Computed values

Calculations on a substitutional bismuth impurity at the silicon site (Bi_Si) (next to 2 Co and 2 Ni) in tetragonal Co3NiSi8 (P4/mmm) (on 1 of 32 sublattice sites) with r2SCAN+SOC yield a density of states within about 0.4 eV of the Fermi level of 0.253 states/eV per atom.

Calculations on cubic Ti3In (Pm-3n) with r2SCAN+SOC yield a density of states within about 0.4 eV of the Fermi level of 1.343 states/eV per atom.

Calculations on a neutral Ni vacancy (next to 8 Cu and 4 Ni) in Ni3Cu4 (I4/mmm) (35-atom cell) with DFT (PBEsol) yield a density of states within about 0.4 eV of the Fermi level of 0.901 states/eV per atom, a spin polarisation near the Fermi level of -28.38 %, a net spin moment of the cell of 4.457 μB and a largest spin moment on one atom of 0.426 μB.

Calculations on a substitutional indium impurity at the tin site (In_Sn) in trigonal Ca3PtGa3Sn2 (P31m) (on 1 of 6 sublattice sites) with HSE06 hybrid DFT yield a density of states within about 0.4 eV of the Fermi level of 0.328 states/eV per atom.

With DFT-LDA, we obtain for a substitutional iron impurity at the nickel site (Fe_Ni) in tetragonal MnPd6Ni (P4/mmm) (on 1 of 4 sublattice sites) a density of states within about 0.4 eV of the Fermi level of 1.300 states/eV per atom, a spin polarisation near the Fermi level of -14.30 %, a net spin moment of the cell of 26.08 μB and a largest spin moment on one atom of 3.835 μB.

With DFT (PBEsol), we obtain for orthorhombic CaIn2SnBi2 (Pmc21) a density of states within about 0.4 eV of the Fermi level of 0.441 states/eV per atom.

Calculations on a substitutional aluminum impurity at the niobium site (Al_Nb) in A15 Nb3Pt (on 1 of 24 sublattice sites) with HSE06 hybrid DFT yield a density of states within about 0.4 eV of the Fermi level of 0.720 states/eV per atom.

Calculations on orthorhombic Ba3Pb5 (Cmcm) with r2SCAN meta-GGA yield a density of states within about 0.4 eV of the Fermi level of 0.467 states/eV per atom.

With r2SCAN meta-GGA, we obtain for monoclinic Sc6InS4 (P21/m) a density of states within about 0.4 eV of the Fermi level of 0.553 states/eV per atom.

With r2SCAN meta-GGA, we obtain for the neutral aluminum vacancy (V_Al) in tetragonal ordered W2.5Mo0.5Al (P-4m2) (supercell size: 32 atoms) a density of states within about 0.4 eV of the Fermi level of 0.353 states/eV per atom.

Calculations on NiAs-type IrSn with WC+SOC yield a density of states within about 0.4 eV of the Fermi level of 0.480 states/eV per atom.

With DFT (PBEsol), we obtain for Sn substituting for Cr (site 1 of 2) in WMo2CrN4 (P3m1) (16.7% Sn) (remark: doubtful) a density of states within about 0.4 eV of the Fermi level of 0.453 states/eV per atom, a spin polarisation near the Fermi level of 9.89 %, a net spin moment of the cell of 4.109 μB and a largest spin moment on one atom of 1.558 μB.

With r2SCAN meta-GGA, we obtain for Nb substituting for Sc (next to 2 Hf, 9 Sc and 1 Zr) in Sc8Hf2Zr (P-1) (1 in 24) a density of states within about 0.4 eV of the Fermi level of 1.428 states/eV per atom.

With DFT (PBEsol), we obtain for a substitutional manganese impurity at the copper site (Mn_Cu) in hexagonal Cu3Sn (P63/mmc) (16.7% Mn-doped) a density of states within about 0.4 eV of the Fermi level of 0.438 states/eV per atom, a spin polarisation near the Fermi level of -25.32 %, a net spin moment of the cell of 3.571 μB and a largest spin moment on one atom of 3.351 μB.

With r2SCAN meta-GGA, we obtain for a neutral gold antisite on the silver site (Au_Ag) in monoclinic Pd2AuAgSn4 (P2/m) (supercell size: 32 atoms) a density of states within about 0.4 eV of the Fermi level of 0.348 states/eV per atom.

Calculations on a substitutional tungsten impurity at the indium site (W_In) in inverse perovskite Sc3InN (on 1 of 8 sublattice sites) with WC yield a density of states within about 0.4 eV of the Fermi level of 0.526 states/eV per atom.

With DFT (PBEsol), we obtain for a substitutional indium impurity at the iron site (In_Fe) in cubic perovskite SrFeO3 (on 1 of 7 sublattice sites) a density of states within about 0.4 eV of the Fermi level of 0.227 states/eV per atom, a spin polarisation near the Fermi level of -32.82 %, a net spin moment of the cell of 20.02 μB and a largest spin moment on one atom of 2.577 μB.

Calculations on Li substituting for Pd (next to 6 Ge, 2 Ni and 2 Pt) in PtPd2Ni5Ge8 (Pm) (1 in 4) with r2SCAN+SOC yield a density of states within about 0.4 eV of the Fermi level of 0.318 states/eV per atom.

Calculations on a neutral molybdenum antisite on the cobalt site (Mo_Co) (site 2 of 2) in hexagonal MoCo6Al (P-6m2) (supercell size: 24 atoms) with r2SCAN meta-GGA yield a density of states within about 0.4 eV of the Fermi level of 0.865 states/eV per atom, a spin polarisation near the Fermi level of -39.06 %, a net spin moment of the cell of 18.17 μB and a largest spin moment on one atom of 1.444 μB.

Calculations on tetragonal ordered SrCuSc0.75Al0.25N (I4mm) with SOGGA11 yield a density of states within about 0.4 eV of the Fermi level of 0.298 states/eV per atom.

With DFT (PBEsol), we obtain for FeAuZn (P4/nmm) a density of states within about 0.4 eV of the Fermi level of 0.639 states/eV per atom, a spin polarisation near the Fermi level of -13.82 % and a largest spin moment on one atom of 2.181 μB.

Calculations on CeNi9Si2 (I41/amd) with HSE03 yield a density of states within about 0.4 eV of the Fermi level of 0.580 states/eV per atom.

Calculations on tetragonal Nb5W4 (I4/mmm) with r2SCAN meta-GGA yield a density of states within about 0.4 eV of the Fermi level of 0.779 states/eV per atom.

With r2SCAN meta-GGA, we obtain for a substitutional germanium impurity at the aluminum site (Ge_Al) in tetragonal Ir3RhAl4 (I4/mmm) (on 1 of 16 sublattice sites) a density of states within about 0.4 eV of the Fermi level of 0.380 states/eV per atom.

Calculations on orthorhombic RhPtPd2Ga2 (Pmc21) with DFT (PBEsol) yield a density of states within about 0.4 eV of the Fermi level of 0.485 states/eV per atom, a shear modulus (Hill average) of 65.16 GPa, a Young's modulus (Hill average) of 176.5 GPa, a Poisson's ratio (Hill average) of 0.354, a longitudinal speed of sound in a polycrystal of 4.775 km/s and a transverse speed of sound in a polycrystal of 2.268 km/s.

Calculations on monoclinic Ca4CuNi3Si8 (C2/m) with DFT (PBEsol) yield a density of states within about 0.4 eV of the Fermi level of 0.312 states/eV per atom, a shear modulus (Hill average) of 50.88 GPa, a Young's modulus (Hill average) of 127.6 GPa, a highest zone-centre vibration of the computed cell of 384.8 cm⁻¹, an energy of mixing from CaNiSi2 and CaCuSi2 in the P63/mmc structure of -4.706 meV/atom and a Poisson's ratio (Hill average) of 0.254.

With TM, we obtain for Te substituting for Ni in NiAl2O4 (I41/amd) (1 in 4) a density of states within about 0.4 eV of the Fermi level of 0.150 states/eV per atom, a spin polarisation near the Fermi level of -47.83 %, a net spin moment of the cell of 4.091 μB and a largest spin moment on one atom of 1.417 μB.

With r2SCAN meta-GGA, we obtain for a substitutional silver impurity at the palladium site (Ag_Pd) (site 2 of 4) in trigonal Co3Pd2 (P3m1) (25% Ag-doped) a density of states within about 0.4 eV of the Fermi level of 0.784 states/eV per atom, a spin polarisation near the Fermi level of -63.94 %, a net spin moment of the cell of 12.19 μB and a largest spin moment on one atom of 2.117 μB.

With r2SCAN meta-GGA, we obtain for In substituting for Au (site 4 of 5) in Sr4Au5Ge3 (Cm) (1 in 15) a density of states within about 0.4 eV of the Fermi level of 0.320 states/eV per atom.

With DFT (PBEsol), we obtain for a substitutional titanium impurity at the scandium site (Ti_Sc) (site 2 of 3) in trigonal Sc3HfC2Sb2 (P3m1) (on 1 of 12 sublattice sites) a density of states within about 0.4 eV of the Fermi level of 0.439 states/eV per atom.

Calculations on a neutral In-on-Sn antisite (site 2 of 3) in Sr2InRh3Sn4 (P-4m2) (30-atom cell) with r2SCAN+SOC yield a density of states within about 0.4 eV of the Fermi level of 0.583 states/eV per atom.

With HISS, we obtain for monoclinic HfPtSi (P21/m) a density of states within about 0.4 eV of the Fermi level of 0.165 states/eV per atom.